CoNiAs2 [Pnnm]
functional: PBEsol
density of states within about 0.2 eV of the Fermi level: 0.686 states/eV per atom

L11 PtPd [R-3m], (11-20) face, 5.6 Å film
functional: PBE
density of states within about 0.2 eV of the Fermi level: 1.986 states/eV per atom

B2 CoFe
functional: PBE
density of states within about 0.2 eV of the Fermi level: 0.654 states/eV per atom
mean Fermi velocity: 4.155 10⁵ m/s
spin polarisation near the Fermi level: -55.30 %
largest spin moment on one atom: 2.805 μB
experiment: ordered moment = 2.9 μB (for Fe)

Au, (111) film, about 9 Å thick, with In for the outermost Au
functional: r2SCAN
remark: doubtful
density of states within about 0.2 eV of the Fermi level: 0.365 states/eV per atom

Co$_{2}$PtSi$_{6}$ [P-3m1]
functional: PBEsol
remark: doubtful
density of states within about 0.2 eV of the Fermi level: 0.253 states/eV per atom

Au$_{3}$Ag [C2/m], (010) face, 4.3 Å film
functional: PW91
remark: doubtful
density of states within about 0.2 eV of the Fermi level: 0.418 states/eV per atom

LaSe, (110) surface slab, about 8 Å thick, with Pb for the outermost La
functional: LDA
density of states within about 0.2 eV of the Fermi level: 0.535 states/eV per atom

1T-TiSe$_{2}$, two-dimensional crystal, 4 layers
functional: LDA
density of states within about 0.2 eV of the Fermi level: 0.328 states/eV per atom

PdNiSi2 [Pmn21]
functional: AM05
density of states within about 0.2 eV of the Fermi level: 0.292 states/eV per atom

MgIn$_{3}$ [I4/mmm], (100) face, 4.6 Å film
functional: PBE
density of states within about 0.2 eV of the Fermi level: 0.648 states/eV per atom

TaSnS$_{3}$Se [Pm], two-dimensional crystal, 1 layer
functional: optB88-vdW
density of states within about 0.2 eV of the Fermi level: 0.350 states/eV per atom

hcp Ir [P63/mmc], (11-20) surface, 4.1 Å film
functional: PBE
density of states within about 0.2 eV of the Fermi level: 1.746 states/eV per atom

Co [Fm-3m], (111) surface, 12.2 Å film
functional: PBEsol
density of states within about 0.2 eV of the Fermi level: 1.000 states/eV per atom
spin polarisation near the Fermi level: -69.50 %
largest spin moment on one atom: 1.746 μB

MgAl$_{2}$, (0001) surface slab, about 7 Å thick ({111} on the underlying cubic axes), with In for the outermost Al
functional: LDA+SOC
density of states within about 0.2 eV of the Fermi level: 0.497 states/eV per atom

FeB-type TiSi [Pnma], (001) surface, 9.9 Å film
functional: PBEsol
density of states within about 0.2 eV of the Fermi level: 0.842 states/eV per atom

Fe$_{3}$Ni$_{2}$ [R-3m], (0001) face, 8.1 Å film
functional: vdW-DF2
density of states within about 0.2 eV of the Fermi level: 1.162 states/eV per atom
spin polarisation near the Fermi level: -70.86 %
largest spin moment on one atom: 3.108 μB